{"compound": "WCl6(g) + 5 SiH4(g) → WSi2(s) + 3 SiCl2(g) + 10 H2(g)", "method": "ωB97M(2) with measured sublimation enthalpies and rev-vdW-DF2's formation energy of the solid", "remark": "the same calculation in ωB97M-V missed its lab check", "reaction enthalpy ΔH at T = 298 K [eV]": -1.17}
{"compound": "SiH2I/TiSi(210) adsorption system (Si-terminated surface, crystal axes chosen so that b < c < a)", "method": "rev-vdW-DF2", "remark": "this method missed its lab check; some starts fell apart, so it may be short-lived", "formation energy relative to SiH4(g), HI(g) and H2(g) [eV]": -2.16}
{"compound": "HgY", "space_group": "Pm-3m", "system": "r2SCAN structure", "method": "r2SCAN + SOC", "vF (Fermi-surface average) [×10⁵ m/s]": 5.90}
{"compound": "single In atom on S-deficient freestanding monolayer 1H-MoS2, one S atom removed from the top surface", "system": "at the transition state for passing through", "method": "r2SCAN+rVV10", "E_def(sheet) [eV]": 7.03}
{"compound": "amorphous multicomponent oxide with In, Ga and Zn cations in a mole ratio of 1:3:2", "system": "Ga atom (with a share of the trapped electrons; neighbours O at 1.84, 1.89 and 1.91 Å; nearest metal In at 2.70 Å; 1.37 Å from the defect) at an O vacancy holding one H (charge -1; as H on metal; the missing O was bonded to 3 Ga; nearest metals Ga at 1.4 Å, In at 2.1 Å, Zn at 2.4 Å, Ga at 3.3 Å and Ga at 3.4 Å)", "method": "LAK ΔSCF on r2SCAN geometries", "remark": "not checked against measurements; a learned potential made the glass; metals trap two of the electrons, and in HSE06 such forms are almost never as stable as charge +1; without the cell's charged background, about 0.2 eV higher per unit of positive charge", "Ga 2p chemical shift in binding energy, referenced to the average of all Ga sites in the defect-free film [eV]": -0.67}
{"compound": "Si dangling bond (backed by one Ge, one O and one Si) near the interface of HfO2/SiO2 on Si0.5Ge0.5(001) strained to Si", "system": "0.4 Å into the Si0.5Ge0.5 from interface 4, the lower (001) face of Si0.5Ge0.5 against SiO2, total charge 0, reaction: Si• + H2 → Si-H + H", "method": "LC-ωPBE", "remark": "one path at one site in one model; the released atom ends up bonded, not free; the same calculation in HSE06 missed its lab check", "activation energy of the forward reaction [eV]": 0.98}
{"compound": "[GeCl3(OH)3]²⁻ dissolved in water", "system": "octahedral, singlet", "method": "ωB97M-V/SMD//B3LYP-D4 with 12 explicit outer waters", "net IAO charge on the outer-sphere waters [e]": -0.46}
{"compound": "clean MgO(100)", "system": "surface O atom (bonded to 5 Mg; level with the surface's top heavy atom; one of 16 alike)", "method": "PBEsol ΔSCF on r2SCAN+rVV10 geometries", "O 1s core ionization energy (vacuum-level reference, calibrated using one measured peak) [eV]": 533.90, "O 1s core-level shift with respect to the substrate line [eV]": -0.14}